Computed values

- monoclinic ZrO2 in P21/c, Al on Zr's site next to Si on Zr's site, charge 0, spin 1/2, about C1 symmetry, nucleus: Zr with 7 O at 2.07 to 2.22 Å, 2.22 Å from the atom with the most spin: DD-PBE0 on HSE06 geometries (remark: a lower, rearranged state exists) ⁹¹Zr quadrupole coupling constant CQ -46.4 MHz, site spin magnetisation (Voronoi-cell integration) -0.012 electrons